crystal & symmetry & system & method & result \\
\hline
monoclinic Li$_{5}$In$_{3}$O$_{4}$ & P2 & - & PBEsol+D3(BJ) & density of states within about 0.4 eV of the Fermi level 0.129 states/eV per atom \\
monoclinic Ni$_{2}$TaHf$_{2}$Si$_{3}$ & Cm & (001)-plane biaxial strain: -1.6% & GGA-PBEsol & density of states within about 0.4 eV of the Fermi level 0.431 states/eV per atom; energy relative to the unstrained cell 8.656 meV/atom; mean in-plane stress, positive in tension -6.010 GPa \\
tetragonal V$_{2}$ScYSi$_{4}$S$_{4}$ & I4mm & - & r²SCAN & density of states within about 0.4 eV of the Fermi level 0.412 states/eV per atom \\
orthorhombic CuSeS & Pca2$_{1}$ & +3% biaxial strain in (001), no Poisson relaxation & WC & density of states within about 0.4 eV of the Fermi level 0.585 states/eV per atom; energy relative to the unstrained cell 17.88 meV/atom; mean in-plane stress, positive in tension 5.022 GPa \\
PdSe2 & Pa-3 & -0.75% biaxial strain in the (110) plane & optB86b-vdW & density of states within about 0.4 eV of the Fermi level 0.581 states/eV per atom \\
B-phase VO$_{2}$ & - & sheared by +6.75% between the [010] and [100] axes & GGA-PBE & density of states within about 0.4 eV of the Fermi level 0.421 states/eV per atom; spin polarisation near the Fermi level 92.75 %; largest spin moment on one atom 1.175 μB; energy relative to the unstrained cell 9.082 meV/atom; shear stress 3.774 GPa \\
cubic W$_{3}$Sb$_{7}$ & Im-3m & - & r²SCAN & density of states within about 0.4 eV of the Fermi level 0.785 states/eV per atom \\
TiSiC2 & P3m1 & - & SCAN & density of states within about 0.4 eV of the Fermi level 0.408 states/eV per atom \\